First-principles data

| Compound | Symmetry | Method | Result |
|---|---|---|---|
| C16H20CoN14S2 | P-1 | r2SCAN+rVV10 | mean Bader basin volume (Co) 9.2 Å³; mean Bader basin volume (C) 8.7 Å³; mean Bader basin volume (N) 13.6 Å³; mean Bader basin volume (H) 6.1 Å³; mean Bader basin volume (S) 33.7 Å³ |
| Nb3PSe3 | P63/m | r²SCAN | mean Bader basin volume (Nb) 13.9 Å³; mean Bader basin volume (P) 19.3 Å³; mean Bader basin volume (Se) 26.7 Å³ |
| CaPtSn2 | P21/m, #11 | r²SCAN | mean Bader basin volume (Ca) 15.2 Å³; mean Bader basin volume (Pt) 28.8 Å³; mean Bader basin volume (Sn) 27.4 Å³ |
| MgRhBi2 | P-3m1, #164 | r²SCAN | mean Bader basin volume (Mg) 7.1 Å³; mean Bader basin volume (Rh) 22.7 Å³; mean Bader basin volume (Bi) 33.0 Å³ |